Simulation summary

With Boltzmann equation in r2SCAN+U, we obtain for VP2O7 (C2/c) (remark: without scattering by spins) a lattice thermal conductivity anisotropy κ_max/κ_min at 600 K (r2SCAN+U, BTE) of 1.28, a κ_lat along the lowest-conductivity axis (T = 600 K, BTE, r²SCAN+U) of 3.58 W/mK and an average κ_lat (r2SCAN+U, 600 K) of 3.93 W/mK.

Calculations on YCrO3 (Pnma) with Boltzmann equation in r2SCAN+U (remark: without scattering by spins) yield a lattice thermal conductivity anisotropy κ_max/κ_min at 600 K (r2SCAN+U, BTE) of 1.03, a κ_lat along the lowest-conductivity axis (T = 600 K, BTE, r²SCAN+U) of 4.58 W/mK and an average κ_lat (r2SCAN+U, 600 K) of 4.65 W/mK.